DFT results

With r²SCAN+SOC, we obtain for the (10-10) surface of SrAgIn in P-62m (20.2 Å film) a calculated VBM–CBM gap of 0.0 eV. Calculations on a Pt$_{4}$Sn(001) slab in Imma, no. 74 (7.3 Å film) with PBEsol yield a calculated VBM–CBM gap of 0.0 eV. With r²SCAN, we obtain for Cd3HgS3Se in Cm a calculated VBM–CBM gap of 0.9 eV. Calculations on a (100)-oriented slab of Fr$_{2}$SnI$_{4}$ (about 9 Å thick (on the ordered crystal's own axes), with Br for the outermost I) with HSE06 yield a calculated VBM–CBM gap of 2.0 eV.